Q: What does hybrid DFT (HSE06) give for lithium orthoantimonate (I4/mmm, No. 139)?
A: The ΔHf is -1.88 eV atom⁻¹.

Q: What does LAK give for Pt7Pd (Fm-3m, No. 225) (+2.25% biaxial strain in the (001) plane, other dimensions held)?
A: The DOS within ~0.2 eV of EF is 1.944 states/eV per atom.

Q: What does PBEsol+SOC give for Mn2Fe3Al4 (P-3m1, No. 164) (at 12 GPa)?
A: The magnetic moment is 0.64 μB/atom.

Q: What does BEEF-vdW give for Rb5RhSeO2 (P4/mmm, No. 123)?
A: The ΔHf is -1.03 eV atom⁻¹.